Computed values

amorphous Si4O5N2, H on N's site by HSE06 (remark: this method failed its lab check in oxides; a learned potential made the glass; HSE06 spreads holes too much in silica; the carrier often lies away from the defect) -> σ of ε(0/-1) − E_VBM over sites 0.53 eV
amorphous SiO2, holes trapped by the film itself by HSE06 (remark: this method failed its lab check; a learned potential made the glass; HSE06 spreads holes too much in silica; often metastable) -> σ of ε(+2/+1) − E_VBM over sites 0.21 eV
amorphous Al3O3N, interstitial Cu by HSE06 (remark: this method failed its lab check in oxides; a learned potential made the glass) -> σ of ε(+2/+1) − E_VBM over sites 0.46 eV, σ of ε(+1/0) − E_VBM over sites 0.68 eV, σ of ε(0/-1) − E_VBM over sites 0.50 eV, σ of ε(+1/-1) − E_VBM over sites 0.52 eV
amorphous Si2N2O, F on N's site by HSE06 (remark: this method failed its lab check in oxides; a learned potential made the glass; the carrier often lies away from the defect) -> σ of ε(+1/0) − E_VBM over sites 0.40 eV, σ of ε(+2/0) − E_VBM over sites 0.26 eV
amorphous SiN1.333, cobalt at the silicon position by HSE06 (remark: this method failed its lab check in oxides; a learned potential made the glass) -> σ of ε(0/-1) − E_VBM over sites 0.12 eV, σ of ε(-1/-2) − E_VBM over sites 0.35 eV, σ of ε(-2/-3) − E_VBM over sites 0.44 eV
amorphous Hf2Si2O5N2, N vacancy by HSE06 (remark: this method failed its lab check in oxides; a learned potential made the glass) -> σ of ε(+2/+1) − E_VBM over sites 0.50 eV
amorphous InGaZnO4, molybdenum at the indium position by HSE06 (remark: this method failed its lab check; a learned potential made the glass; often metastable) -> σ of ε(+2/+1) − E_VBM over sites 0.46 eV, σ of ε(+1/0) − E_VBM over sites 0.29 eV, σ of ε(+2/0) − E_VBM over sites 0.31 eV